Calculated properties

formula, symmetry, case, method, remark, a_iso(¹¹B) [MHz], A_dip(¹¹B) (A∥ = A_iso + 2A_dip) [MHz]
BN, F-43m, "C on N's site next to O on N's site, charge +1, spin 1/2, about C1 symmetry, nucleus: B with 3 N at 1.56 to 1.59 Å and 1 C at 1.57 Å, 1.57 Å from the atom with the most spin", r2SCAN on HSE06 geometries, in a test radical the isotropic part was over 25% off the all-electron value, -12.7, 1.75